Within HSE06 hybrid DFT, Ni on Ga's site in zinc-blende GaAs in F-43m (in its lowest form at each charge) is found to have a relaxation volume ΔV_rel of the 0 charge state of -5.2 Å^3, a biaxial strain coefficient of the formation energy, (001) plane, tensile strain positive, charge state q = 0 of 27 meV/%, a strain sensitivity of the defect formation energy under [110] uniaxial tensile stress, signed minimum over orientations (q = 0) of 8 meV/% and a highest slope of formation energy vs. tensile strain among defect orientations, uniaxial stress along [110], charge 0 of 19 meV/%. Within HSE06 hybrid DFT, the Zn–Li complex (Zn(Ga)–Li(Ga)) in gallium nitride GaN (in its lowest form at each charge) (remark: not checked against measurements) is found to have a relaxation volume of the defect with charge -1, electron chemical potential at the VBM of 5.0 Å^3, a relaxation volume ΔV_rel of the -1 charge state, Fermi energy at the conduction band edge of -1.1 Å^3, a dE_f/dε_∥ ((001) biaxial strain, tension positive, charge state -1, EF = E_VBM) of -97 meV/%, a strain derivative of the defect formation energy for uniaxial stress along [100] (tensile strain positive), charge state -1, EF at the VBM, minimum over defect orientations of -52 meV/% and a formation energy change per unit tensile strain under [100] uniaxial stress, highest value over orientations, q = -1, EF at the valence band maximum of -23 meV/%. The Y–Al complex (Y(Ti)–Al(Ti)) in anatase (TiO2) (in its lowest form at each charge) was studied in HSE06 hybrid DFT (remark: not checked against measurements), where its relaxation volume ΔV_rel of the 0 charge state equals 15.3 Å^3, its biaxial strain coefficient of the formation energy, (001) plane, tensile strain positive, charge state q = 0 equals -19 meV/%, its strain sensitivity of the defect formation energy under [100] uniaxial tensile stress, signed minimum over orientations (q = 0) equals -47 meV/% and its highest slope of formation energy vs. tensile strain among defect orientations, uniaxial stress along [100], charge 0 equals 32 meV/%. Within r2SCAN meta-GGA, Ga on Zr's site next to La on Zr's site in monoclinic ZrO2 in P21/c (in its lowest form at each charge) (remark: not checked against measurements) is found to have a relaxation volume of the defect with charge -2, electron chemical potential at the VBM of 13.0 Å^3, a relaxation volume ΔV_rel of the -2 charge state, Fermi energy at the conduction band edge of 12.8 Å^3, a dE_f/dε_∥ ((001) biaxial strain, tension positive, charge state -2, EF = E_VBM) of -153 meV/% and a strain derivative of the defect formation energy under uniaxial tension along [100], charge state -2, Fermi level at the VBM of -141 meV/%. Within HSE06 hybrid DFT, the H–Y complex (H(i)–Y(Hf)) in tetragonal HfSiO4 in I41/amd (in its lowest form at each charge) (remark: the pair may not be bound; not checked against measurements) is found to have a relaxation volume of the defect with charge -2, electron chemical potential at the VBM of 12.2 Å^3, a relaxation volume ΔV_rel of the -2 charge state, Fermi energy at the conduction band edge of 4.3 Å^3, a dE_f/dε_∥ ((001) biaxial strain, tension positive, charge state -2, EF = E_VBM) of -162 meV/%, a strain derivative of the defect formation energy for uniaxial stress along [100] (tensile strain positive), charge state -2, EF at the VBM, minimum over defect orientations of -105 meV/% and a formation energy change per unit tensile strain under [100] uniaxial stress, highest value over orientations, q = -2, EF at the valence band maximum of -49 meV/%. Mg on Ga's site next to O on P's site in zinc-blende GaP in F-43m (in its lowest form at each charge) was studied in DD-r2SCAN (remark: not checked against measurements), where its relaxation volume of the defect with charge -2, electron chemical potential at the VBM equals -8.6 Å^3, its relaxation volume ΔV_rel of the -2 charge state, Fermi energy at the conduction band edge equals -2.9 Å^3, its minimum dE_f/dε over defect orientations for biaxial tensile strain in the (001) plane, q = -2, EF at the VBM equals 13 meV/%, its largest (most positive) strain derivative of the formation energy among defect orientations, (001) biaxial tension, charge state -2, Fermi level at the valence band maximum equals 142 meV/%, its strain derivative of the defect formation energy for uniaxial stress along [110] (tensile strain positive), charge state -2, EF at the VBM, minimum over defect orientations equals -45 meV/% and its formation energy change per unit tensile strain under [110] uniaxial stress, highest value over orientations, q = -2, EF at the valence band maximum equals 89 meV/%. Within r2SCAN meta-GGA, the N–Ta complex (N(i)–Ta(Hf)) in monoclinic HfO2 in P21/c (in its lowest form at each charge) (remark: the pair may not be bound; not checked against measurements) is found to have a relaxation volume of the defect with charge +2, electron chemical potential at the VBM of -1.8 Å^3, a relaxation volume ΔV_rel of the +2 charge state, Fermi energy at the conduction band edge of 0.0 Å^3, a dE_f/dε_∥ ((001) biaxial strain, tension positive, charge state +2, EF = E_VBM) of -6 meV/% and a strain derivative of the defect formation energy under uniaxial tension along [100], charge state +2, Fermi level at the VBM of 66 meV/%. S on O's site next to S on O's site in α-quartz SiO2 in P3221 (in its lowest form at each charge) was studied in r2SCAN meta-GGA (remark: not checked against measurements), where its relaxation volume of the defect with charge +1, electron chemical potential at the VBM equals 29.6 Å^3 and its relaxation volume ΔV_rel of the +1 charge state, Fermi energy at the conduction band edge equals 44.5 Å^3.